compound; symmetry; theory; formation energy per atom [eV per atom]
Co2 Li1 Na1 O4; #12; PBEsol; -1.47
Pb5 S4 Se2 Zn1; #12; PBE; -0.50